Calculated properties

The sulfur–vacancy pair in Ge (at the measured lattice, charge -1, spin 1/2, about Cs symmetry, nucleus: Ge with 4 Ge at 2.45 to 2.51 Å, 4.44 Å from the atom with the most spin, mean of 2 alike) was studied in HSE06 (remark: probably depends on the cell's size; sensitive to the k-mesh; the isotropic part lacks core polarization), where its principal HFCC A(⁷³Ge), smallest in magnitude equals -6.66 MHz, its ⁷³Ge hyperfine principal value A2 (ordered by magnitude) equals -6.70 MHz and its ⁷³Ge principal hyperfine coupling constant (largest in magnitude) equals -9.16 MHz.